Simulation summary

Crystal & Case & Theory & Remark & Quadrupole coupling C_Q of ¹⁷O [MHz] & Field-gradient asymmetry η \\
\hline
non-crystalline InGaZnO$_{4}$ formed by cooling at 3 kelvin per picosecond & O atom (neighbours Ga at 1.87 Å (which has 4 O), Zn at 2.09 Å (4 O), In at 2.15 Å (5 O), In at 2.27 Å (6 O); 2.25 Å from the defect) at an O vacancy (charge +2; the missing O was bonded to 2 In, 1 Ga and 1 Zn; nearest metals In at 2.0 Å, Zn at 2.1 Å, Ga at 2.3 Å, In at 2.8 Å and In at 2.8 Å) & LAK on r2SCAN geometries & such values missed their lab check; a learned potential made the glass; includes a lasting rearrangement of the glass & 2.92 & 0.64 \\